DFT results

InCu2Ta [Fm-3m, No. 225], +2% biaxial strain parallel to (110) | DFT (r2SCAN) | lowest optical phonon frequency at Γ (imaginary shown as negative): 118.9 1/cm
FeSbAs [Pmn21, No. 31] | DFT (r2SCAN) | lowest optical phonon frequency at Γ (imaginary shown as negative): 98.01 1/cm
InAl5As6 [P-31m, No. 162], uniaxially strained by -3% along [1-100], zero transverse strain | PET-OMat-S (machine-learned potential) | lowest optical phonon frequency at Γ (imaginary shown as negative): 63.16 1/cm
GaLu3N [Pm-3m, No. 221] | vdW-DF2 | lowest optical phonon frequency at Γ (imaginary shown as negative): 89.34 1/cm
Mo2ZrHfGe2 [I4mm, No. 107] | hybrid DFT (HSE06) | lowest optical phonon frequency at Γ (imaginary shown as negative): 105.1 1/cm
K2Cs2OCl2 [I4/mmm, No. 139] | DFT (r2SCAN) | lowest optical phonon frequency at Γ (imaginary shown as negative): 35.35 1/cm
In3Al2P2Sb3 [R3m], -1.5% biaxial strain in the (0001) plane | SevenNet-0 (machine-learned potential) | lowest optical phonon frequency at Γ (imaginary shown as negative): 26.13 1/cm
Pt2Si [I4/mmm] | hybrid DFT (HSE06) | lowest optical phonon frequency at Γ (imaginary shown as negative): 140.2 1/cm
SrCa5O6 [C2/m] | PET-OMat-S (machine-learned potential) | lowest optical phonon frequency at Γ (imaginary shown as negative): 143.4 1/cm | mean phonon thermal conductivity κph at a temperature of 300 K: 6.407 W/m-K | mean κ_lat of the monoisotopic crystal at room temperature: 6.453 W/m-K
Ti3ZrHf2N6 [C2/m, No. 12], at a pressure of 9 GPa | PET-OMat-S (machine-learned potential) | lowest optical phonon frequency at Γ (imaginary shown as negative): 98.16 1/cm
Ba2AgBr5 [C2/c, No. 15], with the lattice vectors of AgPb2Br5 | DFT-PBEsol | lowest optical phonon frequency at Γ (imaginary shown as negative): 18.99 1/cm | average high-frequency dielectric constant: 4.457 | long-wavelength refractive index n∞ averaged over polarisation directions: 2.111
Lu2C3N6 [R-3c, No. 167] | DFT-PBEsol | lowest optical phonon frequency at Γ (imaginary shown as negative): 53.10 1/cm
RbBrF2 [R-3m], -2.25% biaxial strain in the (0001) plane, other dimensions held | vdW-DF-cx | lowest optical phonon frequency at Γ (imaginary shown as negative): 90.31 1/cm
CuGa7 [Fm-3m], on the lattice of AgGa7 | DFT-PBEsol | lowest optical phonon frequency at Γ (imaginary shown as negative): -35.75 1/cm
IBr3 [P-1, No. 2], at a pressure of 1 GPa | DFT (LDA) | lowest optical phonon frequency at Γ (imaginary shown as negative): 38.34 1/cm
BiInScO2 [I4mm, No. 107] | hybrid DFT (HSE06) | lowest optical phonon frequency at Γ (imaginary shown as negative): -35.11 1/cm
NiAg3 [Pmmm] | hybrid DFT (HSE06) | lowest optical phonon frequency at Γ (imaginary shown as negative): 90.29 1/cm
GaPb2La3 [P-3m1, No. 164] | PET-MAD-S 1.6 (machine-learned potential) | lowest optical phonon frequency at Γ (imaginary shown as negative): -32.06 1/cm
AlFe2Mn [Fm-3m, No. 225] | PET-OMat-S (machine-learned potential) (remark: not the ground state) | lowest optical phonon frequency at Γ (imaginary shown as negative): 235.1 1/cm
MgRuO4 [Pnc2] | MACE-MPA-0 (machine-learned potential) | lowest optical phonon frequency at Γ (imaginary shown as negative): 114.5 1/cm
Ru4FeMnTa2 [I4/mmm, No. 139] | DFT (r2SCAN) | lowest optical phonon frequency at Γ (imaginary shown as negative): 109.0 1/cm
Sn2CuAu2Ni [Immm, No. 71], +0.75% strain applied along the [001] axis | hybrid DFT (HSE06) | lowest optical phonon frequency at Γ (imaginary shown as negative): 46.36 1/cm
BeMgGe2P4 [I-4, No. 82] | DFT (r2SCAN) | lowest optical phonon frequency at Γ (imaginary shown as negative): 124.3 1/cm
MgZnSn2As4 [I-4] | vdW-DF2 | lowest optical phonon frequency at Γ (imaginary shown as negative): 58.89 1/cm